When the barium titanium bismuth selenide Ba2TiBiSe6 (space group No. 148) (at the lattice parameters of Sr2TiBiSe6) is calculated with r²SCAN (remark: doubtful: the average over energy may be far from the value at the Fermi level itself, and can even change the other way), the DOS near E_F (about ±0.2 eV) is 0.587 states/eV per atom. When the niobium molybdenum carbide NbMoC2 (space group No. 187) is calculated with WC, the DOS near E_F (about ±0.2 eV) is 0.527 states/eV per atom and the mean Fermi velocity ⟨v_F⟩ is 3.497 10⁵ m/s. We ran BLYP on intermetallic Au5Cu3 (space group No. 107) (external pressure of 4 GPa) and found that its DOS near E_F (about ±0.2 eV) is 0.266 states/eV per atom. When Ti4C3As (space group No. 166) is calculated with r²SCAN, the DOS near E_F (about ±0.2 eV) is 0.326 states/eV per atom. When TiNi3 (space group Pmmn) (at 15 GPa) is calculated with HSE06 (remark: doubtful: the average over energy may be far from the value at the Fermi level itself, and can even change the other way), the DOS near E_F (about ±0.2 eV) is 0.243 states/eV per atom. When intermetallic Ti7Ru (space group No. 139) is calculated with r²SCAN+SOC, the DOS near E_F (about ±0.2 eV) is 1.563 states/eV per atom. When CrCu4 (space group I4/m) is calculated with LDA, the DOS near E_F (about ±0.2 eV) is 0.558 states/eV per atom, the electron spin polarization in an energy window around E_F is 33.45 % and the maximum spin magnetic moment on a single atom is 2.942 Bohr magnetons. When intermetallic CuPtPd4Au2 (space group No. 139) is calculated with r²SCAN, the DOS near E_F (about ±0.2 eV) is 0.909 states/eV per atom. When L10 NbIr is calculated with GW (G0W0@PBEsol), the DOS near E_F (about ±0.2 eV) is 0.787 states/eV per atom and the mean Fermi velocity ⟨v_F⟩ is 6.372 10⁵ m/s. We ran r²SCAN on Nb5AlC2 (space group P-6m2) (on the lattice of Zr5AlC2) and found that its DOS near E_F (about ±0.2 eV) is 0.850 states/eV per atom. We ran SCAN+rVV10 on the titanium tungsten nitride Ti4WN5 (space group No. 139) and found that its DOS near E_F (about ±0.2 eV) is 0.437 states/eV per atom. When the niobium tin platinum sulfide NbSnPtS6 (space group No. 156) is calculated with rev-vdW-DF2, the DOS near E_F (about ±0.2 eV) is 0.273 states/eV per atom. When intermetallic V5Mn4Cu (space group No. 123) (external pressure of 3 GPa) is calculated with PBEsol, the DOS near E_F (about ±0.2 eV) is 0.567 states/eV per atom. When V2CuZn (space group Ama2) is calculated with PBEsol, the DOS near E_F (about ±0.2 eV) is 0.831 states/eV per atom. We ran HSE12s+SOC on Lu3O (space group P63/mcm) and found that its DOS near E_F (about ±0.2 eV) is 0.762 states/eV per atom. When the strontium iron selenide SrFe2Se6 (space group No. 162) (external pressure of 0.5 GPa) is calculated with LDA (remark: doubtful: the cell's symmetry or starting geometry may have kept it from a lower structure), the DOS near E_F (about ±0.2 eV) is 0.789 states/eV per atom, the electron spin polarization in an energy window around E_F is -2.81 % and the maximum spin magnetic moment on a single atom is 0.478 Bohr magnetons. When intermetallic Co3Al4 (space group No. 139) (biaxially strained by +1.5% in the (001) plane) is calculated with r²SCAN, the DOS near E_F (about ±0.2 eV) is 0.258 states/eV per atom, the electron spin polarization in an energy window around E_F is -4.74 % and the maximum spin magnetic moment on a single atom is 1.557 Bohr magnetons. When HfZr2Se3Te3 (space group No. 156) is calculated with rev-vdW-DF2, the DOS near E_F (about ±0.2 eV) is 0.266 states/eV per atom. We ran r²SCAN on the calcium nickel silicide CaNiSi2 (space group No. 194) and found that its DOS near E_F (about ±0.2 eV) is 0.293 states/eV per atom. When TiNb2Si2C5 (space group No. 156) is calculated with WC, the DOS near E_F (about ±0.2 eV) is 0.409 states/eV per atom. We ran SCAN on intermetallic Pt8Al (space group No. 139) (-2% strain applied along the [001] axis) and found that its DOS near E_F (about ±0.2 eV) is 0.842 states/eV per atom. We ran LDA on intermetallic HfCdGa2 (space group No. 123) (at the lattice parameters of HfZnGa2) and found that its DOS near E_F (about ±0.2 eV) is 0.286 states/eV per atom and its mean Fermi velocity ⟨v_F⟩ is 8.255 10⁵ m/s. When Sc5RhCu4 (space group P4/mmm) is calculated with PBEsol, the DOS near E_F (about ±0.2 eV) is 0.651 states/eV per atom. We ran SCAN+rVV10 on intermetallic La2CuAu3Pb4 (space group No. 115) (remark: doubtful) and found that its DOS near E_F (about ±0.2 eV) is 0.350 states/eV per atom.